DFT results

DFT-PBE gives Bi4O4SeTe in C2/m (+1.5% uniaxial strain along [001]) a volume of 20.1 Å³ per atom.

PBE+D3(BJ) gives rhombohedral CuBiO₃ in R-3c a volume of 13.6 Å³ per atom.